First-principles data

According to r2SCAN, DyPt2Ge2 (I4/mmm) has a Ge 4p orbital occupancy per atom of 2.9 and an occupied Ge 4p band centre relative to E_F of -4.35 eV.
According to r2SCAN, LaBiO3 (Pnma) has a valence-band separation E_v1 − E_v2 of 0.28 eV.